Ge3Si in C2, Ga substituting for Si (next to 3 Ge and 1 Si), 1 in 6 by GGA-PBEsol => substitutional energy 0.33 eV
monoclinic zinc tungstate(010) in P21/c, monoclinic, slab thickness = 9.3 Å by HSE06 => calculated min. direct gap 4.601 eV
orthorhombic CuSrO2, Mn on the Cu site, substituted fraction x = 1/8 by r²SCAN => cell parameter a 3.577 Å, cell parameter along the b axis 16.20 Å, lattice parameter c 3.963 Å, average nearest-neighbor distance at the 4-coordinate dopant site 1.883 Å, relative change in mean atomic volume 0.713 %
Pt3S2Se2Te2 in C2/m, (110) surface, 11.0 Å film by HSE06 => density of states within about 0.2 eV of the Fermi energy 0.281 states/eV per atom
trigonal ordered Cd0.625Zn0.375S0.875Se0.125 in P3m1, trigonal, neutral S vacancy (site 6 of 7), cell size N_atoms = 48 by HSE06 => calculated max. energy gap near E_F 1.688 eV, calculated ε(lowest unoccupied) − ε(highest occupied) 1.688 eV
trigonal ScCsGeBr6 in P312, trigonal by PET-OMat-S (machine-learned potential) => softest optical mode frequency at q = 0 (negative if unstable) 24.11 cm⁻¹
Pt4Pd4Bi in I4/mmm, (100) surface, 12.7 Å film by GGA-PBEsol => density of states within about 0.2 eV of the Fermi energy 1.193 states/eV per atom
monoclinic ordered Hf0.5Zr0.5NbS4 in C2/m, monoclinic, neutral Zr antisite on the Nb site, cell size N_atoms = 24 by vdW-DF => density of states within about 0.4 eV of the Fermi energy 0.353 states/eV per atom
monoclinic HgZnCd4S4Se2 in Cm, monoclinic by r²SCAN => Cd2HgS2Se–Cd2ZnS2Se mixing energy (Cmc21 endmembers as reference) 4.364 meV/atom
monoclinic ordered Sc3Hf1.5Ti0.5N4 in Cm, monoclinic by MACE-MPA-0 (machine-learned potential) => ΔH_f -1.73 eV/atom
trigonal PbLaCsF6 in P3, trigonal, neutral H in an interstitial position, cell size N_atoms = 27 by HSE06 (remark: doubtful: a hybrid seldom loses a moment, so this one has probably kept a false state from its start) => calculated max. energy gap near E_F 5.044 eV, calculated ε(lowest unoccupied) − ε(highest occupied) 0.000 eV, total magnetic moment per cell 0.000 μB, highest spin magnetic moment among all atomic sites 0.000 μB
hexagonal YFrO2(11-20) in P63/mmc, hexagonal, slab thickness = 5.3 Å by r2SCAN+D3(BJ) => EA 1.04 eV
orthorhombic Cd2MgIr4Si in Amm2, orthorhombic by HSE06 => density of states within about 0.4 eV of the Fermi energy 0.247 states/eV per atom, Ir4Cd3Si–Ir4Mg3Si mixing energy (I4/mmm endmembers as reference) -12.62 meV/atom
monoclinic ordered Cd0.8Hg0.2S0.6Te0.4 in Cm, monoclinic, neutral Hg antisite on the Te site (next to 2 Cd and 2 Hg), cell size N_atoms = 30 by B3LYP => calculated max. energy gap near E_F 1.546 eV, calculated ε(lowest unoccupied) − ε(highest occupied) 1.546 eV
orthorhombic RuCoNiSi2 in Pmma, orthorhombic by MACE-MPA-0 (machine-learned potential) => bulk modulus 216 GPa
rhombohedral ZrHfCS in R3m, rhombohedral by GGA-PBEsol => V/N 14.7 Å3/atom
monoclinic CaH4O2BrCl in Cm, monoclinic by GGA-PBEsol => mean separation ⟨d⟩ between bromine and its 2 closest neighbors 2.235 Å, mean separation ⟨d⟩ between chlorine and its 2 closest neighbors 2.191 Å
orthorhombic MoSi3C4 in Pmm2, orthorhombic, neutral Si vacancy (site 2 of 2), 32-atom supercell, referenced to the pure elements by MS-PBEl (remark: doubtful: it includes the strain energy of another functional's geometry) => E_form 5.59 eV
monoclinic TaCr3Cu2S8 in P2/m, monoclinic, Cd on the Cu site, substituted fraction x = 1/4 by r2SCAN+rVV10 (remark: not the ground state) => density of states within about 0.4 eV of the Fermi energy 0.108 states/eV per atom, spin polarization near the Fermi level -80.10 %, total magnetic moment per cell 17 μB, highest spin magnetic moment among all atomic sites 2.866 μB
MgMoF6 in P-31c by optPBE-vdW => highest spin magnetic moment among all atomic sites 1.685 μB
monoclinic Al5Ni4Co in C2/m, monoclinic by GGA-PBEsol (remark: without LO-TO splitting) => top zone-centre optical mode 364 cm⁻¹
tetragonal Ag5Zr3(110) in P4/mmm, tetragonal, slab thickness = 11.8 Å by HISS => calculated band gap 0.00 eV
tetragonal Rh2LaB2N(100) in I4/mmm, tetragonal, slab thickness = 9.7 Å by r²SCAN => work function Φ 3.82 eV
ε-iron monosilicide in P213, cubic, W on the Fe site, substituted fraction x = 1/16 by SCAN+rVV10 (remark: doubtful: the moment doesn't fit the electron count, so bands are partly filled on this k-mesh) => total magnetic moment per cell 15.13 μB, highest spin magnetic moment among all atomic sites 1.291 μB
InGa2Sn in P4/nmm, (100) surface, 9.8 Å film by HSE06 => density of states within about 0.2 eV of the Fermi energy 0.410 states/eV per atom
monoclinic Mo8V3 in C2/m, monoclinic by HSE06 => density of states within about 0.4 eV of the Fermi energy 0.432 states/eV per atom
tetragonal InRh2La2(100) in P4/mbm, tetragonal, slab thickness = 3.8 Å by optB88-vdW (remark: doubtful) => work function Φ 2.62 eV
Te2SeO7, vanadium on the Te site in a sheet, substituted fraction x = 1/8 by HSE06 => calculated max. energy gap near E_F 3.253 eV, calculated ε(lowest unoccupied) − ε(highest occupied) 3.253 eV, total magnetic moment per cell 1 μB, highest spin magnetic moment among all atomic sites 0.788 μB
trigonal MgSrO2 in P3121, trigonal by LAK => V/N 15.5 Å3/atom
WO3 in P-421m, Bi substituting for W, 25% Bi by MGGAC (remark: doubtful) => total magnetic moment per cell 0.037 μB, highest spin magnetic moment among all atomic sites 0.004 μB
tetragonal CZTS in I-4, tetragonal, Mn on the Zn site, substituted fraction x = 1/4 by HSE06 => substitutional energy -0.41 eV
orthorhombic HgCu2SiS4 in Pmn21, orthorhombic, Ge on the Cu site, substituted fraction x = 1/8 by r²SCAN => cell parameter a 7.733 Å, cell parameter along the b axis 6.571 Å, lattice parameter c 6.263 Å, average nearest-neighbor distance at the 4-coordinate dopant site 2.572 Å, relative change in mean atomic volume 3.486 %